DFT results

| crystal | space group | case | functional | calculated VBM–CBM gap [eV] |
|---|---|---|---|---|
| magnesium zinc telluride (Mg5ZnTe6) | P-31m | under uniaxial strain of -1% in the [0001] direction | HISS+SOC | 0.49 |
| Ge2Si | P3m1 | -0.75% (0001) biaxial strain | HSEsol | 0.95 |
| C2H6Zn | P21/c | at 2 GPa | HSE06+D3 | 5.36 |
| palladium platinum nickel germanide (PdPtNi2Ge2) | P4mm | - | HSE06 hybrid DFT | 0.00 |